{"compound": "Pt₅SbSi", "space_group": "P4/mmm", "method": "r2SCAN", "calculated VBM–CBM gap [eV]": 0.00}
{"compound": "(100) Mn₂Zr₂CGe₂ surface", "space_group": "I4/mmm", "system": "7.6 Å film", "method": "r2SCAN", "calculated VBM–CBM gap [eV]": 0.00}
{"compound": "(100) Nb₂TiMoC₄ surface", "space_group": "I4̄m2", "system": "4.4 Å film", "method": "HSE06", "calculated VBM–CBM gap [eV]": 0.00}
{"compound": "scheelite strontium tungstate", "space_group": "I4₁/a", "method": "evGW@r2SCAN", "calculated VBM–CBM gap [eV]": 7.62}
{"compound": "ZrMnGe", "system": "slab model of the (001) surface, about 14 Å thick (on the ordered crystal's own axes), with Ti for the outermost Zr", "method": "HSE06", "calculated VBM–CBM gap [eV]": 0.00}
{"compound": "(101̄1) Ca₄Ag₂Ga surface", "space_group": "R3̄m", "system": "8.8 Å film", "method": "LDA", "calculated VBM–CBM gap [eV]": 0.00}
{"compound": "Hf₃RhPd₂Al₃", "system": "slab model of the (101̄0) surface, about 12 Å thick (on the ordered crystal's own axes), with Li for the outermost Pd", "method": "r2SCAN", "calculated VBM–CBM gap [eV]": 0.00}
{"compound": "(100) VMo₄ surface", "space_group": "C2/m", "system": "6.3 Å film", "method": "HSE06", "calculated VBM–CBM gap [eV]": 0.00}
{"compound": "ScInN2", "space_group": "Pmc21", "system": "(010) surface, 18.3 Å film", "method": "HISS", "calculated VBM–CBM gap [eV]": 2.71}
{"compound": "(100) SrLa₇ surface", "space_group": "Immm", "system": "5.5 Å film", "method": "HSE06", "calculated VBM–CBM gap [eV]": 0.00}
{"compound": "(010) CsH₂I surface", "space_group": "Pmmn", "system": "11.1 Å film", "method": "HSE06", "calculated VBM–CBM gap [eV]": 4.89}
{"compound": "(101̄0) NaICl₂ surface", "space_group": "P6₃/mmc", "system": "15.2 Å film", "method": "HSEsol", "calculated VBM–CBM gap [eV]": 2.48}
{"compound": "Hf₂RuGe₂", "space_group": "P4/mbm", "method": "HSE06", "calculated VBM–CBM gap [eV]": 0.00}
{"compound": "(0001) hexagonal ZrPt₃ surface", "system": "11.5 Å film", "method": "PBEsol", "calculated VBM–CBM gap [eV]": 0.00}
{"compound": "ScCoGe", "system": "slab model of the (101̄0) surface, about 11 Å thick (on the ordered crystal's own axes), with Ti for the outermost Sc", "method": "r2SCAN", "calculated VBM–CBM gap [eV]": 0.00}
{"compound": "RbNa2TaSe4", "space_group": "I-42m", "system": "(100) surface, 7.5 Å film", "method": "PBEsol", "calculated VBM–CBM gap [eV]": 2.19}